DFT results

| crystal | symmetry | functional | lowest optical phonon at the zone centre (negative if imaginary) [cm⁻¹] |
|---|---|---|---|
| trigonal Sn₂GeS₂Se₄ | P3m1 | r2SCAN+D3(BJ) | 19.27 |